{"formula": "AuIn3As2Te2", "sg": "No. 115", "xc": "optB86b-vdW", "remark": "doubtful: it includes the strain energy of another functional's geometry", "ΔHf [eV atom⁻¹]": -0.15}
{"formula": "InAlBP3", "sg": "Cm", "case": "+2.4% uniaxial strain along [010]", "xc": "PET-MAD-S 1.6 (machine-learned potential)", "average volume per atom [Å3/atom]": 18.9}
{"formula": "La2Sc3P4As", "sg": "No. 44", "xc": "PBEsol", "average volume per atom [Å3/atom]": 22.0}
{"formula": "RbMgBi", "sg": "No. 129", "case": "-0.75% biaxial strain in the (110) plane", "xc": "HSE06", "theoretical min. direct gap [eV]": 0.960, "strain-induced change in total energy [meV per atom]": 0.550, "mean in-plane stress (negative in compression) [GPa]": -0.332}